* amorphous SiO2 surface with 4.1 OH groups per nm², band of the rock of CH3 bonded to C (mixed with the C-C stretch of CH2 bonded to C and Si; wag of CH2 bonded to C and Si; one mode per cell) at the reacting site after the step O-H* + Si(nPr)Cl3 → O-Si(nPr)Cl2* + HCl, lateral cell size 1.5 nm²: r2SCAN+rVV10 (remark: such values missed their lab check in r2SCAN+rVV10; one small patch, and a learned potential made the glass; the product may have lower forms) harmonic frequency 1077 cm^-1